Computed values

A substitutional bismuth impurity at the sulfur site (BiS) in famatinite (Cu3S4Sb) (1 in 16) was studied in DFT (r2SCAN), where its electronic DOS in a window of about ±0.4 eV centered on the Fermi energy equals 0.319 states/eV per atom.
Within DFT (PBEsol), a substitutional gallium impurity at the tin site (GaSn) (site 2 of 3) in Mg4Pd2Sn5 (P2/m, monoclinic) (1 in 15) (remark: doubtful) is found to have a substitutional energy of 0.13 eV.
Within DFT (r2SCAN), GaO3Si (P-31m, trigonal) is found to have an enthalpy of formation of -2.49 eV/atom.
Within r²SCAN+rVV10, anatase-type NOTa is found to have an enthalpy of formation of -2.14 eV/atom.
Within hybrid DFT (HSE06), KLiO (Cmce, orthorhombic) is found to have an enthalpy of formation of -1.43 eV/atom.
Within rev-vdW-DF2, a substitutional arsenic impurity at the molybdenum site (AsMo) in 2H-MoTe2 (1 in 8) is found to have a substitutional energy of 2.81 eV.
Within SOGGA, PtNb2S4Se2 (C2/m) (remark: doubtful: it includes the strain energy of another functional's geometry) is found to have an enthalpy of formation of -0.85 eV/atom.
The neutral oxygen vacancy (VO) (next to 1 Ta) in FeO6Ta2 (C2/m, monoclinic) (36-atom cell) was studied in hybrid DFT (HSE06), where its calculated energy gap between occupied and unoccupied states equals 1.092 eV, its total spin moment per cell equals 14 Bohr magnetons and its largest on-site spin moment equals 3.536 Bohr magnetons.
Within DFT (PBEsol), the neutral niobium vacancy (VNb) (site 2 of 3) in C2N4Nb3Zr3 (P4mm, tetragonal) (48-atom cell, from the pure elements) (remark: doubtful) is found to have a ΔEf of 3.96 eV.
GeSi9W5 (I4mm, tetragonal) was studied in DFT (LDA) (remark: doubtful: it includes the strain energy of another functional's geometry), where its enthalpy of formation equals -0.38 eV/atom.
Within MACE-MPA-0 (machine-learned potential), the (001) surface plane of Ni7Zr2 (C2/m, monoclinic) (17.9 Å film) is found to have a surface formation energy of 2.16 J m-2.
Within PET-MAD-S 1.6 (machine-learned potential), Ga2Se2Te (I4_1md, tetragonal) is found to have a G_Hill of 18.72 GPa, an aggregate Young's modulus Y (VRH) of 45.16 GPa, an elastic tensor component C11 of 59.31 GPa, an elastic tensor component C12 of 13.49 GPa, an elastic tensor component C13 of 11.33 GPa and an elastic tensor component C33 of 42.99 GPa.